{"formula": "rhombohedral Hf2ZnC", "sg": "R-3m", "xc": "r²SCAN-L", "average DOS within approximately ±0.2 eV of the Fermi level [states/eV per atom]": 0.458, "Fermi velocity averaged over the Fermi surface [10⁵ m/s]": 4.153}
{"formula": "PdAu4Ag3", "case": "thin film exposing the (100) face, ~10 Å thick ({110} of the parent tetragonal lattice), outermost Ag replaced by Cd", "xc": "HISS", "remark": "doubtful", "average DOS within approximately ±0.2 eV of the Fermi level [states/eV per atom]": 0.220}
{"formula": "rhombohedral Au4Zn(10-11) slab", "sg": "R-3m", "case": "film 7.5 angstroms in thickness", "xc": "PBEsol", "average DOS within approximately ±0.2 eV of the Fermi level [states/eV per atom]": 0.338}
{"formula": "CTa2", "case": "thin film exposing the (11-20) face, with a thickness of about 8 Å", "xc": "LDA", "average DOS within approximately ±0.2 eV of the Fermi level [states/eV per atom]": 0.643}
{"formula": "tetragonal TaRh2Al(100) slab", "sg": "I4/mmm", "case": "film 8.1 angstroms in thickness", "xc": "LDA", "average DOS within approximately ±0.2 eV of the Fermi level [states/eV per atom]": 0.686}
{"formula": "tetragonal YSc2Pd3(110) slab", "sg": "P4/mmm", "case": "film 9.4 angstroms in thickness", "xc": "PBEsol", "average DOS within approximately ±0.2 eV of the Fermi level [states/eV per atom]": 0.610}
{"formula": "tetragonal HfZr4C4N(110) slab", "sg": "I4/mmm", "case": "film 9.3 angstroms in thickness", "xc": "HSE06", "average DOS within approximately ±0.2 eV of the Fermi level [states/eV per atom]": 0.133}
{"formula": "β-tungsten monoboride(100) slab", "sg": "Cmcm", "case": "film 7.9 angstroms in thickness", "xc": "r2SCAN", "average DOS within approximately ±0.2 eV of the Fermi level [states/eV per atom]": 0.455}
{"formula": "VAu", "sg": "P21/m", "xc": "r2SCAN", "average DOS within approximately ±0.2 eV of the Fermi level [states/eV per atom]": 0.774, "Fermi velocity averaged over the Fermi surface [10⁵ m/s]": 3.245, "Voigt–Reuss–Hill shear modulus [GPa]": 16.36, "Young's modulus E in the Hill approximation [GPa]": 47.56, "ν_H": 0.453, "v_L (polycrystal) [km/s]": 3.804}
{"formula": "U2Fe2Sn", "sg": "P4/mbm", "case": "(100) surface, 3.6 Å film", "xc": "LDA", "average DOS within approximately ±0.2 eV of the Fermi level [states/eV per atom]": 2.446, "near-E_F spin polarization [%]": 58.01}
{"formula": "IrO2", "case": "(100) film, about 9 Å thick, with S for the outermost O", "xc": "PBEsol", "average DOS within approximately ±0.2 eV of the Fermi level [states/eV per atom]": 0.494}
{"formula": "orthorhombic Sr4Ag(010) slab", "sg": "Fdd2", "case": "film 7.5 angstroms in thickness", "xc": "r2SCAN", "average DOS within approximately ±0.2 eV of the Fermi level [states/eV per atom]": 0.891}
{"formula": "B2 ScPt", "sg": "Pm-3m", "case": "(110) surface, 9.2 Å film", "xc": "HSE06", "average DOS within approximately ±0.2 eV of the Fermi level [states/eV per atom]": 0.359}
{"formula": "trigonal Ir2CoAl(11-20) slab", "sg": "P3m1", "case": "film 5.4 angstroms in thickness", "xc": "LDA", "average DOS within approximately ±0.2 eV of the Fermi level [states/eV per atom]": 1.339, "near-E_F spin polarization [%]": -22.81, "largest single-site spin moment (m_max) [μB]": 1.333}
{"formula": "Sr6Pt2Pd", "case": "thin film exposing the (10-10) face, ~13 Å thick, indexed on the ordered crystal's axes", "xc": "MS-B86bl", "remark": "doubtful", "average DOS within approximately ±0.2 eV of the Fermi level [states/eV per atom]": 0.430}
{"formula": "trigonal SrLaZn2Si2", "sg": "P-3m1", "xc": "PBEsol", "average DOS within approximately ±0.2 eV of the Fermi level [states/eV per atom]": 0.425, "Voigt–Reuss–Hill shear modulus [GPa]": 48.75, "Young's modulus E in the Hill approximation [GPa]": 117.7, "elastic constant C11 [GPa]": 156.9, "elastic constant C12 [GPa]": 31.30, "elastic constant C13 [GPa]": 36.90}